Calculated properties

Sn3S2Se4 [C2/m]
functional: r2SCAN+D3(BJ)
remark: doubtful
hole conductivity effective mass (directional harmonic mean): 0.475 mₑ

Hf4Zr2Ni3Pt3Ge6 [Pmm2]
functional: PBEsol
hole conductivity effective mass (directional harmonic mean): 0.497 mₑ
alloy formation enthalpy from the P-4m2 parent compounds Zr2NiPtGe2 and Hf2NiPtGe2: -1.420 meV atom⁻¹